Calculated properties

r²SCAN + a Boltzmann size-effect model gives HfAu3 [Pmmn] ((011)-oriented top face, current direction [100], single-crystalline, specularity p = 0, a axis shorter than b) (remark: not checked against measurements; its bulk resistivity comes from a calculation that missed its lab check) a square-wire resistivity at 295 K (5 nm wide) of 61.1 μΩ cm, a square-wire resistivity at 295 K (10 nm wide) of 40.5 μΩ cm and a square-wire resistivity at 295 K (20 nm wide) of 30.5 μΩ cm. r²SCAN + a Boltzmann size-effect model gives Ca2Pt2Cd [Immm] ((111) top surface, current along [1-10], single crystal with fully diffuse surfaces) (remark: not checked against measurements; its bulk resistivity comes from a calculation that missed its lab check) a square-wire resistivity at 295 K (5 nm wide) of 35.4 μΩ cm, a square-wire resistivity at 295 K (10 nm wide) of 22.7 μΩ cm and a square-wire resistivity at 295 K (20 nm wide) of 16.1 μΩ cm. r²SCAN + a Boltzmann size-effect model gives Pd3Be [Cmcm] (Fuchs–Sondheimer p = 0, no grain-boundary scattering, averaged over orientations) (remark: not checked against measurements; its bulk resistivity comes from a calculation that missed its lab check) a square-wire resistivity at 295 K (5 nm wide) of 30.4 μΩ cm, a square-wire resistivity at 295 K (10 nm wide) of 18.1 μΩ cm, a square-wire resistivity at 295 K (20 nm wide) of 11.8 μΩ cm and a square-wire resistivity at 295 K (50 nm wide) of 7.97 μΩ cm.